DFT results

- amorphous InGaZnO4 of low density (5.53 g/cm³), O atom (bonded to 2 In, 1 Ga and 1 Zn at 1.85 to 2.32 Å), defect-free, quenched sample 5: HSE06 on r2SCAN geometries (remark: such values missed their lab check; a learned potential made the glass; the sign means little, as η is near 1) ¹⁷O quadrupole coupling constant (C_Q) 2.46 MHz